Simulation summary

We ran PBEsol on r²SCAN geometries on a single interstitial Ni atom in a-SiOCN:H with 11% H (mean over cells' lowest sites) (remark: not checked against measurements; the glass is a bond-switching model; this method may prefer other sites) and found that its (0/-1) thermodynamic transition level above the valence band edge is 3.59 eV.
When Au on Si's site next to Se on Si's site in diamond cubic Si (Fd-3m) (in its lowest form at each charge) is calculated with DD-r²SCAN, the (0/-1) thermodynamic transition level above the valence band edge is 0.97 eV, the rate of change with pressure of ET − EV for the (0/-1) level is -3 meV/GPa and the pressure dependence of the (0/-1) level depth below EC, d(EC − ET)/dP is -14 meV/GPa.